DFT results

InGaP$_{2}$ (space group P3m1, no. 156), -2.4% (0001) biaxial strain by GGA-PBEsol (remark: doubtful) => static dielectric constant 12.9
alpha-aluminum oxide (space group R$\bar{3}$c, no. 167), P = 3 GPa by GGA-PBEsol => static dielectric constant 9.9; vs experimental value: Al2O3 (corundum, R-3c) at ambient pressure: static permittivity = 9.8 (possibly at 500 C)
orthorhombic tridymite (silica) (space group C222$_{1}$, no. 20) by GGA-PBE => static dielectric constant 4.0; vs experimental value: SiO2 (amorphous, fused quartz): static permittivity = 3.9 (at 1 MHz)
cubic barium zirconate (space group Pm$\bar{3}$m, no. 221), +1.5% (001) biaxial strain by GGA-PBEsol => static dielectric constant 108.2; vs experimental value: unstrained BaZrO3 (perovskite, Pm-3m): static permittivity = 43 (298 K)
NaAgCl$_{2}$ (space group P4/mmm, no. 123), +2.4% (110) biaxial strain by GGA-PBEsol => static dielectric constant 12.6
CuAu-ordered AlGaN$_{2}$ by GGA-PBE => static dielectric constant 9.6
wurtzite aluminum nitride (space group P6$_{3}$mc, no. 186), (0001) biaxial strain, ε$_{∥}$ = +1.5%, ε$_{⊥}$ = 0 by GGA-PBEsol => static dielectric constant 9.1; vs experimental value: unstrained AlN (wurtzite, P63mc): static permittivity = 8.5 (300 K)
Ruddlesden-Popper Ba2SnO4 (space group I4/mmm), -3% biaxial strain in the (110) plane by GGA-PBEsol => static dielectric constant 18.5
HfZr$_{3}$O$_{8}$ (space group P$\bar{4}$2m, no. 111), +2% (001) biaxial strain by GGA-PBEsol => static dielectric constant 178.0
Mg$_{2}$SSe (space group P$\bar{4}$m2, no. 115), +1% (001) biaxial strain by GGA-PBEsol => static dielectric constant 7.1
LuYO$_{3}$ (space group P3m1, no. 156), constrained to the LaYO$_{3}$ lattice by DFT-LDA => static dielectric constant 54.2
rock-salt LiCl (space group Fm-3m), +1% biaxial strain in the (111) plane by DFT-LDA => static dielectric constant 10.9; vs experimental value: unstrained LiCl (Fm-3m): static permittivity = 12 (table mostly at 300 K)
HfO2 (space group P42/nmc), -0.5% biaxial strain in the (001) plane by GGA-PBEsol => static dielectric constant 51.5; vs experimental value: unstrained HfO2 (phase not stated): static permittivity = 25 (bulk value)
TiGe$_{3}$O$_{8}$ (space group Immm, no. 71), constrained to the TiSi$_{3}$O$_{8}$ lattice by GGA-PBE => static dielectric constant 23.5
Al$_{3}$Sb$_{2}$Bi (space group I$\bar{4}$m2, no. 119) by GGA-PBE (remark: doubtful) => static dielectric constant 17.7
rock salt barium sulfide (space group Fm$\bar{3}$m, no. 225) by GGA-PBEsol => static dielectric constant 14.7; vs experimental value: static permittivity = 11.3